First-principles data

We ran GGA-PBEsol on Cd substituting for Ga in InGa3As4 (P-43m) (1 in 12) (remark: doubtful) and found that its substitutional energy is 0.9 eV.

We ran GGA-PBEsol on a Cd dopant on an Al site in Ge<sub>2</sub>SbAlTe<sub>5</sub> (#156) (1 in 4) (remark: doubtful: it includes the strain energy of another functional's geometry) and found that its substitutional energy is 0.5 eV.

When a Sb dopant on a Mg site in spinel Rh<sub>2</sub>MgO<sub>4</sub> (#227) (1 in 4) is calculated with MACE-MPA-0 (machine-learned potential), the substitutional energy is 4.4 eV.

We ran GGA-PBEsol on Hf substituting for Ti (next to 4 Mo and 6 Si) in NbMoTi2Si4 (Pmm2) (1 in 8) and found that its substitutional energy is 0.4 eV.

We ran GGA-PBEsol on a B dopant on a N site in rock-salt zirconium nitride (#225) (1 in 16) (remark: doubtful) and found that its substitutional energy is 2.5 eV.

When a Bi dopant on a Si site (next to 2 Mo, 5 Si and 3 W) in MoW<sub>2</sub>Si<sub>6</sub> (#12) (1 in 30) is calculated with SevenNet-l3i5 (machine-learned potential), the substitutional energy is 4.0 eV.

When a Sb dopant on a S site (site 2 of 2) in PtSnS<sub>2</sub>Se<sub>2</sub> (#156) (1 in 8) is calculated with BLYP (remark: doubtful: it includes the strain energy of another functional's geometry), the substitutional energy is 1.9 eV.

When a Pt dopant on a Co site in fluorite-type cobalt disilicide (1 in 8) is calculated with GGA-PBE, the substitutional energy is 0.1 eV.

We ran PET-OMat-S (machine-learned potential) on a Sb dopant on a Mg site in MgPbSe<sub>2</sub> (#166) (1 in 7) and found that its substitutional energy is 2.4 eV.

We ran PET-OMat-S (machine-learned potential) on Rb substituting for Ba in BaCaSi4 (P2/m) (1 in 4) and found that its substitutional energy is 1.4 eV.

When Ru substituting for Ir (next to 3 Ga and 6 Th) in ThIrGa (P31m) (1 in 9) is calculated with r²SCAN+SOC (remark: doubtful: it includes the strain energy of another functional's geometry), the substitutional energy is 1.0 eV.

When an Au dopant on a Ni site in ZnNiSb (#216) (1 in 8) is calculated with TPSS (remark: doubtful: it includes the strain energy of another functional's geometry), the substitutional energy is 0.6 eV.

We ran BLYP on Pb substituting for Bi in BiVS4 (P-6m2) (1 in 4) (remark: doubtful: it includes the strain energy of another functional's geometry) and found that its substitutional energy is 0.9 eV.

We ran GGA-PBEsol on a Cd dopant on a Zn site (site 1 of 2) in 4H-zinc sulfide (#186) (1 in 16) (remark: doubtful: it includes the strain energy of another functional's geometry) and found that its substitutional energy is 0.6 eV.

When a Te dopant on a Sb site in Zn<sub>2</sub>CaSb<sub>2</sub> (#164) (1 in 12) is calculated with vdW-DF-cx (remark: doubtful: it includes the strain energy of another functional's geometry), the substitutional energy is 0.0 eV.

When a Cd dopant on an Al site (site 1 of 4) in ordered Ga<sub>0.2</sub>Al<sub>0.8</sub>P (#8) (1 in 12) is calculated with PET-MAD-S 1.6 (machine-learned potential), the substitutional energy is 1.8 eV.

We ran PET-OMat-S (machine-learned potential) on In substituting for Ga in a sheet of NiGa2S4 (1 in 8) (remark: not the ground state) and found that its substitutional energy is 0.5 eV.

We ran optB88-vdW on tin-site indium (In_Sn) in Au2ZnSnTe4 (I-42m, no. 121) (1/4 substitution) (remark: doubtful: it includes the strain energy of another functional's geometry) and found that its substitutional energy is -0.5 eV.

When a Bi dopant on a Ti site in MoTiS<sub>3</sub>Se (#156) (1 in 4) is calculated with LDA (remark: doubtful: it includes the strain energy of another functional's geometry), the substitutional energy is 5.1 eV.

We ran GGA-PBE on a Se dopant on an I site in rock-salt rubidium iodide (#225) (1 in 16) and found that its substitutional energy is 2.6 eV.

We ran GGA-PBEsol on an Al dopant on a Si site (site 2 of 2) in palladium silicide (#157) (1 in 9) (remark: doubtful) and found that its substitutional energy is 0.2 eV.

When a Pb dopant on an In site (5-fold site) in indium oxide (#160) (1 in 14) is calculated with r²SCAN+rVV10, the substitutional energy is 2.6 eV.

We ran LDA on Pb substituting for Ga in wurtzite GaN (P63mc) (1 in 18) (remark: doubtful: it includes the strain energy of another functional's geometry) and found that its substitutional energy is 4.1 eV.

When Sb substituting for Sn in ZrSnSSe3 (P3m1) (1 in 4) is calculated with LDA (remark: doubtful: it includes the strain energy of another functional's geometry), the substitutional energy is 0.6 eV.

When As substituting for S (site 1 of 4) in TaMo3S8 (P-6m2) (1 in 24) is calculated with PET-MAD-S 1.6 (machine-learned potential) (remark: doubtful: it includes the strain energy of another functional's geometry), the substitutional energy is 2.3 eV.

We ran GGA-PBE on a Ga dopant on a Sn site in 2H-tin disulfide (1 in 9) (remark: doubtful: it includes the strain energy of another functional's geometry) and found that its substitutional energy is 0.5 eV.

When gallium-site mercury (Hg_Ga) (site 5 of 5) in GaVC2 (P1, no. 1) (1/10 substitution) is calculated with GGA-PBEsol (remark: doubtful), the substitutional energy is 2.8 eV.

When an O dopant on a N site (next to 2 In and 4 Sc) in ordered Sc<sub>0.5</sub>In<sub>0.5</sub>N (#123) (1 in 16) is calculated with MACE-MPA-0 (machine-learned potential), the substitutional energy is -3.2 eV.

When a Si dopant on a Bi site in In<sub>3</sub>AlAs<sub>3</sub>Bi (#38) (1 in 4) is calculated with r²SCAN, the substitutional energy is 0.2 eV.

We ran PBE+D3(BJ) on a Cd dopant on a Hg site (site 3 of 6) in ordered HgS<sub>0.5</sub>Se<sub>0.5</sub> (#156) (1 in 18) (remark: doubtful: it includes the strain energy of another functional's geometry) and found that its substitutional energy is -0.9 eV.

When an Al dopant on a Si site in ordered Ge<sub>0.75</sub>Si<sub>0.25</sub> (#187) (1 in 8) is calculated with r²SCAN, the substitutional energy is 0.3 eV.

We ran LAK on P at a substitutional site in alpha-tin (1 in 32) (remark: doubtful: it includes the strain energy of another functional's geometry) and found that its substitutional energy is 0.7 eV.